Crystal & Space group & Case & Functional & Formation energy ΔE$_f$ with the Fermi level at the center of the bandgap [eV] \\
\hline
Ba$_2$Ga$_6$O$_{11}$ & Pnnm & Si replacing Ga, site 8h at 0.11 0.29 0.21, in the growth that favours it most & r²SCAN with HSE06 band edges & -0.77 \\
aluminum nitride & P4$_2$/mnm & N vacancy, in the growth that favours it most & r²SCAN with HSE06 band edges & 1.55 \\